According to r²SCAN, Mg6Sn2Si in Immm has a vibrational free energy (50 K) of 34 meV/atom, a vibrational free energy (100 K) of 31 meV/atom, a vibrational free energy (200 K) of 15 meV/atom, a vibrational free energy (298 K) of -12 meV/atom, a vibrational free energy (600 K) of -137 meV/atom and a vibrational free energy (1000 K) of -362 meV/atom.